compound	symmetry	expt.	theory	remark	result
CdC<sub>2</sub>N<sub>2</sub>Se<sub>2</sub>	No. 15	-	DFT-LDA	-	energy of formation 0.27 eV/atom
AgRb<sub>4</sub>CsO<sub>2</sub>Te	No. 123	-	GAM	-	elastic Debye temperature 121.4 K
NiCoSi<sub>2</sub>	No. 31	-	MS-PBEl	-	density of states within about 0.2 eV of the Fermi level 0.295 states/eV per atom
AlTlSb2	I-42d	-	DFT-LDA	-	elastic constant C44 31.50 GPa; Poisson's ratio (Hill average) 0.281; longitudinal speed of sound in a polycrystal 3.572 km/s; transverse speed of sound in a polycrystal 1.972 km/s; elastic Debye temperature 206.6 K
SnAgZr	No. 216	-	HSE06 hybrid DFT	-	volume 22.6 Å³/atom
SnPtCuSc	No. 216	-	DFT (PBEsol)	-	lowest optical phonon at the zone centre (negative if imaginary) 82.45 cm⁻¹
SnMgS<sub>2</sub>	No. 156	-	SCAN	-	energy of formation -0.98 eV/atom
VSi2	Fddd	VSi2 (hexagonal, P6222): formation enthalpy = -125.6 kJ/mol, or -0.4339 eV/atom	DFT-LDA	doubtful: it includes the strain energy of another functional's geometry	energy of formation -0.55 eV/atom
TiSiC<sub>2</sub>	No. 160	-	r2SCAN meta-GGA	-	mean electron mass 0.74 m_e
AlFeHfMo	No. 99	-	PBEsol+SOC	-	net moment 0.26 μB/atom
Nb<sub>2</sub>TiCN<sub>2</sub>	No. 164	-	DFT (PBEsol)	-	lowest optical phonon at the zone centre (negative if imaginary) 158.5 cm⁻¹; resistivity from phonons at 300 K (in the basal plane) 27.16 μΩ cm; resistivity from phonons at 300 K (along c) 27.90 μΩ cm; electron-phonon coupling constant λ 1.161; electrons' mean free path at 300 K 2.508 nm
Cs4Pt2S2TeSe	Cm	-	r2SCAN meta-GGA	doubtful	mean electron mass 0.94 m_e